First-principles data

* arsenic–hafnium neutral-atom pair in isolation, lowest electronic state found, positive if the Hf end is positive: scalar-relativistic r2SCAN electric dipole moment μ(r = 0.35 Å) -1.25 D, electric dipole moment μ(r = 0.4 Å) -0.28 D, electric dipole moment μ(r = 0.45 Å) 0.49 D, electric dipole moment μ(r = 0.5 Å) 1.45 D, electric dipole moment μ(r = 0.6 Å) 4.72 D, electric dipole moment μ(r = 0.7 Å) 4.16 D
* gaseous RhH(Me-amd)(NH2)(CO)2, Me-amd: N,N'-dimethylacetamidinate: ωB97X-D3(BJ) (remark: a species has a lower, rearranged form) total dipole moment 1.58 D
* technetium–cadmium neutral-atom pair in isolation, lowest electronic state found, positive if the Cd end is positive: scalar-relativistic r2SCAN electric dipole moment μ(r = 1.4 Å) -3.48 D, electric dipole moment μ(r = 1.5 Å) -3.22 D, electric dipole moment μ(r = 1.6 Å) -2.27 D, electric dipole moment μ(r = 1.8 Å) -1.81 D, electric dipole moment μ(r = 2 Å) -1.37 D, electric dipole moment μ(r = 2.2 Å) -0.37 D
* fluorine–magnesium neutral-atom pair in isolation, lowest electronic state found, positive if the Mg end is positive: scalar-relativistic r2SCAN electric dipole moment μ(r = 0.4 Å) -1.85 D, electric dipole moment μ(r = 0.45 Å) -3.10 D, electric dipole moment μ(r = 0.5 Å) -3.26 D, electric dipole moment μ(r = 0.6 Å) -3.35 D, electric dipole moment μ(r = 0.7 Å) -3.38 D, electric dipole moment μ(r = 0.8 Å) 1.06 D
* gaseous RuH2(CO)2, name: dicarbonyldihydridoruthenium: ωB97M-V without VV10//ωB97X-D3(BJ) permanent dipole moment 2.37 D
* gaseous Sb(CF3)2, name: bis(trifluoromethyl)antimony: ωB97M-V without VV10//ωB97X-D3(BJ) permanent dipole moment 2.71 D
* gaseous Ru(C2H5)I(CO)2: ωB97X-D3(BJ) total dipole moment 4.03 D
* an isolated pair of neutral V and Hg atoms, lowest electronic state found, positive if the Hg end is positive: scalar-relativistic r2SCAN electric dipole moment μ(r = 0.7 Å) -2.96 D, electric dipole moment μ(r = 0.8 Å) -2.57 D, electric dipole moment μ(r = 0.9 Å) -2.58 D, electric dipole moment μ(r = 1 Å) -2.88 D, electric dipole moment μ(r = 1.1 Å) -3.35 D, electric dipole moment μ(r = 1.2 Å) -0.65 D
* gaseous Mn(OAc)2: PBE0-D3(BJ) permanent dipole moment 0.13 D, energy of the highest-lying occupied molecular orbital -7.37 eV, calculated energy difference between the LUMO and the HOMO 6.32 eV, zero-point vibrational energy (ZPVE) 268.6 kJ/mol, molar entropy under standard conditions of pressure, 298 K 444 J/(mol K), harmonic frequency of the strongest IR band 1579 cm⁻¹
* selenium–indium neutral-atom pair in isolation, lowest electronic state found, positive if the In end is positive: scalar-relativistic r2SCAN (remark: the basis may hold a barely bound electron too tightly) electric dipole moment μ(r = 0.4 Å) -2.36 D
* gaseous ScCl2(NCO), name: dichloro(isocyanato)scandium: ωB97M-V without VV10//ωB97X-D3(BJ) permanent dipole moment 0.51 D
* gaseous GeF2(OH)2, name: difluorodihydroxygermane: ωB97M-V without VV10//ωB97X-D3(BJ) permanent dipole moment 0.03 D
* gaseous IrBr(CO), name: bromo(carbonyl)iridium: ωB97M-V without VV10//ωB97X-D3(BJ) permanent dipole moment 2.74 D
* sulfur–scandium neutral-atom pair in isolation, lowest electronic state found, positive if the Sc end is positive: scalar-relativistic r2SCAN electric dipole moment μ(r = 0.45 Å) 6.46 D, electric dipole moment μ(r = 0.5 Å) 6.36 D, electric dipole moment μ(r = 0.6 Å) 3.88 D, electric dipole moment μ(r = 0.7 Å) 2.58 D, electric dipole moment μ(r = 0.8 Å) 1.45 D, electric dipole moment μ(r = 0.9 Å) 1.62 D
* gaseous SiH3(dmp), dmp: 3-dimethylaminopropyl: PBE0-D3(BJ) permanent dipole moment 2.29 D, energy of the highest-lying occupied molecular orbital -6.46 eV, calculated energy difference between the LUMO and the HOMO 6.21 eV, zero-point vibrational energy (ZPVE) 507.5 kJ/mol, molar entropy under standard conditions of pressure, 298 K 395 J/(mol K), harmonic frequency of the strongest IR band 2135 cm⁻¹
* gaseous ZnHBr, name: bromohydridozinc: ωB97M-V without VV10//ωB97X-D3(BJ) permanent dipole moment 1.63 D
* gaseous GaMeCl2: PBE0-D3(BJ) permanent dipole moment 2.87 D, energy of the highest-lying occupied molecular orbital -8.81 eV, calculated energy difference between the LUMO and the HOMO 7.60 eV, zero-point vibrational energy (ZPVE) 101.0 kJ/mol, molar entropy under standard conditions of pressure, 298 K 350 J/(mol K), harmonic frequency of the strongest IR band 429 cm⁻¹
* gaseous BF3(PMe3), name: trifluoro(trimethylphosphine)boron: ωB97M-V without VV10//ωB97X-D3(BJ) permanent dipole moment 7.06 D
* an isolated pair of neutral Mg and Te atoms, lowest electronic state found, positive if the Te end is positive: scalar-relativistic r2SCAN electric dipole moment μ(r = 2 Å) -5.84 D, electric dipole moment μ(r = 2.2 Å) -6.44 D, electric dipole moment μ(r = 2.4 Å) -6.86 D
* gaseous AcOtBu, name: tert-butyl acetate: ωB97M-V without VV10//ωB97X-D3(BJ) permanent dipole moment 1.95 D, mean static electronic polarizability volume α′ 12.3 Å^3
* gaseous Ir(hfac)(CO)2, hfac: hexafluoroacetylacetonate: ωB97X-D3(BJ) total dipole moment 0.32 D
* gaseous GeCl4(OH2): PBE0-D3(BJ) permanent dipole moment 1.80 D, energy of the highest-lying occupied molecular orbital -9.15 eV, calculated energy difference between the LUMO and the HOMO 6.73 eV, zero-point vibrational energy (ZPVE) 74.9 kJ/mol, molar entropy under standard conditions of pressure, 298 K 453 J/(mol K), harmonic frequency of the strongest IR band 150 cm⁻¹
* vanadium–lead neutral-atom pair in isolation, lowest electronic state found, positive if the Pb end is positive: scalar-relativistic r2SCAN electric dipole moment μ(r = 1.3 Å) -2.36 D, electric dipole moment μ(r = 1.4 Å) -2.77 D, electric dipole moment μ(r = 1.5 Å) -2.82 D, electric dipole moment μ(r = 1.6 Å) -2.63 D, electric dipole moment μ(r = 1.8 Å) -1.84 D, electric dipole moment μ(r = 2 Å) -2.36 D
* gaseous PdI2, name: palladium diiodide: ωB97M-V without VV10//ωB97X-D3(BJ) permanent dipole moment 2.46 D
* aluminum–tungsten neutral-atom pair in isolation, lowest electronic state found, positive if the W end is positive: scalar-relativistic r2SCAN electric dipole moment μ(r = 2 Å) 0.99 D, electric dipole moment μ(r = 2.2 Å) 1.13 D, electric dipole moment μ(r = 2.4 Å) 1.09 D
* antimony–lead neutral-atom pair in isolation, lowest electronic state found, positive if the Pb end is positive: scalar-relativistic r2SCAN electric dipole moment μ(r = 0.4 Å) -1.97 D, electric dipole moment μ(r = 0.45 Å) 0.58 D, electric dipole moment μ(r = 0.5 Å) 0.67 D, electric dipole moment μ(r = 0.6 Å) 0.22 D, electric dipole moment μ(r = 0.7 Å) -0.49 D, electric dipole moment μ(r = 0.8 Å) 0.46 D
* manganese–niobium neutral-atom pair in isolation, lowest electronic state found, positive if the Nb end is positive: scalar-relativistic r2SCAN electric dipole moment μ(r = 0.6 Å) 1.65 D, electric dipole moment μ(r = 0.7 Å) -0.80 D, electric dipole moment μ(r = 0.8 Å) -0.44 D, electric dipole moment μ(r = 0.9 Å) -0.04 D, electric dipole moment μ(r = 1 Å) 0.17 D, electric dipole moment μ(r = 1.1 Å) 0.32 D
* gaseous HfC14H33NO4, the monomer of Hf2(dmap)2(OiPr)6, from the crystal with space group P-1, 2 formula units per primitive cell, hypothetical packing copied from the Zr analogue, an ordered model of a disordered crystal: rev-vdW-DF2 permanent dipole moment 1.93 D
* gaseous MoI(CO)2(NO): ωB97X-D3(BJ) total dipole moment 0.59 D
* gaseous In(NH2)3, name: triamidoindium: ωB97M-V without VV10//ωB97X-D3(BJ) permanent dipole moment 2.41 D
* gaseous GaH3(OH2): PBE0-D3(BJ) permanent dipole moment 3.58 D, energy of the highest-lying occupied molecular orbital -7.80 eV, calculated energy difference between the LUMO and the HOMO 6.73 eV, zero-point vibrational energy (ZPVE) 117.8 kJ/mol, molar entropy under standard conditions of pressure, 298 K 297 J/(mol K), harmonic frequency of the strongest IR band 760 cm⁻¹
* gaseous Ni(EtCp)H, name: (ethylcyclopentadienyl)hydridonickel: ωB97M-V without VV10//ωB97X-D3(BJ) permanent dipole moment 1.75 D